CoPt3 [Pmmm], (110) surface, 4.4 Å film by r²SCAN → surface formation energy 1.76 J/m^2
HfTa5Mo4 [P4/mmm], (101) surface, 12.6 Å film by r²SCAN → surface formation energy 3.00 J/m^2
orthorhombic ordered Sn$_{0.5}$Ge$_{0.5}$O$_2$ (1 0 0) surface [Pmmm], 7.6 Å slab by rigid-ion Morse (force field) → surface formation energy 2.39 J/m^2
monoclinic In$_3$GaNAs$_3$ (0 1 0) surface [Cm], 6.0 Å slab by GGA-PBEsol → surface formation energy 0.56 J/m^2
TiTaCu [P4/nmm], (100) surface, 4.8 Å film by r²SCAN+D3(BJ) → surface formation energy 2.74 J/m^2
monoclinic CdHgZnS$_3$ (1 0 0) surface [P2$_1$], 6.0 Å slab by r²SCAN+D3(BJ) → surface formation energy 0.51 J/m^2
monoclinic Be$_2$HgZnS$_4$ (0 1 0) surface [Cm], 5.5 Å slab by GGA-PBEsol → surface formation energy 0.41 J/m^2
orthorhombic BaRu$_2$Ge$_2$ (1 0 0) surface [Fddd], 11.0 Å slab by r²SCAN → surface formation energy 1.39 J/m^2
hexagonal CsRbLa$_2$O$_4$ (11$\bar{2}$0) surface [P$\bar{6}$m2], 9.3 Å slab by r²SCAN → surface formation energy 0.72 J/m^2
TiRh3 [Pm-3m], (111) surface, 8.8 Å film by r²SCAN → surface formation energy 2.30 J/m^2
tetragonal V$_5$Se$_4$ (1 0 1) surface [I4/m], 12.3 Å slab by OFR2 (remark: doubtful: it includes the strain energy of another functional's geometry) → surface formation energy 1.33 J/m^2
Mn6Co5Ga [Cmmm], (010) surface, 12.0 Å film by PET-OMat-S (machine-learned potential) → surface formation energy 2.33 J/m^2
Zn3S2Se [Cmc21], (110) surface, 3.8 Å film by HSE → surface formation energy 0.30 J/m^2
Mg3Y3CuSi2 [P-62m], (10-10) surface, 18.5 Å film by HSE (remark: doubtful: it includes the strain energy of another functional's geometry) → surface formation energy 1.35 J/m^2
CaC6 [R-3m], (10-10) surface, 5.0 Å film by r²SCAN+D3(BJ) → surface formation energy 2.75 J/m^2
orthorhombic NiSnSb (1 0 0) surface [Pmn2$_1$], 10.3 Å slab by r²SCAN → surface formation energy 0.96 J/m^2
tetragonal Ru$_2$NiAl$_2$ (1 1 0) surface [I4mm], 6.2 Å slab by PET-OMat-S (machine-learned potential) → surface formation energy 1.88 J/m^2
tetragonal Hf$_3$Ru$_2$Ni (1 1 0) surface [P4/mmm], 9.0 Å slab by r²SCAN → surface formation energy 2.13 J/m^2
tetragonal MgZrNi$_2$Bi$_2$ (1 1 0) surface [I$\bar{4}$2d], 4.4 Å slab by vdW-DF3-opt2 (remark: doubtful: it includes the strain energy of another functional's geometry) → surface formation energy 1.17 J/m^2
trigonal Hf$_3$NbAl$_2$ (11$\bar{2}$0) surface [P$\bar{3}$m1], 9.5 Å slab by vdW-DF-cx (remark: doubtful: it includes the strain energy of another functional's geometry) → surface formation energy 2.20 J/m^2
orthorhombic Nb$_3$W$_3$Mo$_2$ (1 0 0) surface [Immm], 9.0 Å slab by optPBE-vdW (remark: doubtful: it includes the strain energy of another functional's geometry) → surface formation energy 2.82 J/m^2
cubic NH$_4$At (1 1 0) surface [P$\bar{4}$3m], 6.2 Å slab by r²SCAN → surface formation energy 0.14 J/m^2
Co5Cu [P-6m2], (11-20) surface, 4.9 Å film by HSE (remark: doubtful: it includes the strain energy of another functional's geometry) → surface formation energy 1.57 J/m^2
monoclinic VNbO$_4$ (1 1 0) surface [C2/m], 7.3 Å slab by GGA-PBEsol → surface formation energy 0.76 J/m^2